crystal & case & theory & remark & result \\
\hline
Si0.5Ge0.5(100) with each Si–Ge dimer capped by OH at Si and H at Ge, alternating sides along the row & etch step (*Ge)(*GeH)(*Si)Si(OH) + HF(g) + H2O(g) → (*Ge)(*GeH)SiF(OH) + *SiH + H2O(g) (HF breaking the Si-Si back bond, with H2O as the proton's relay), silicon atom with starting bonds of 1.66 Å to oxygen, 2.36 Å to silicon and 2.40 and 2.47 Å to germanium, losing the 2.36 Å bond, 1.22 nm² simulation cell & r2SCAN+rVV10 & one random arrangement of the alloy; other bonds change too & length of the new Si-F bond in the product 1.61 Å; length of the new Si-H bond in the product 1.49 Å \\
aqueous conversion of [Ta(NH2O)(OH)4(H2O)] (distorted pentagonal bipyramidal, singlet, ligand bound by 1 O on N and 1 amine N) to [Ta(NH2OH)(OH)5] (octahedral, singlet, ligand bound by 1 amine N, protonated at O on N) & balanced by liquid water; ligand, in any protonation state: hydroxylamine & LC-ωPBE-D3(BJ)/SMD//B3LYP-D4 with no outer waters & not checked against measurements & standard Gibbs energy change at 25 °C 12.9 kJ/mol \\